La2YLuO6 [R3], neutral O vacancy (site 1 of 2), 30-atom cell by HSE06 hybrid DFT => mean outward NN displacement Δr around the defect 0.077 Å, max. displacement of host atoms 0.146 Å